Calculations on melt-quenched amorphous Ge–Te–Se (5 at.% Ge, 88 at.% Te and 7 at.% Se) with r²SCAN+rVV10 (remark: a learned potential made the glass) yield a mass density (ρ) of 5.634 g cm⁻³, an E of 19.4 GPa, an average coordination number Z of 2.35, an avg. bond length of 2.796 Å and an energy of formation from the elements of 0.0995 eV atom⁻¹.
With r²SCAN with HSE06's shift, we obtain for amorphous Si60Y40 oxide (remark: a learned potential made the glass) a theoretical optical band gap (Tauc) of 6.39 eV and an optical constant n at 633 nm of 1.704.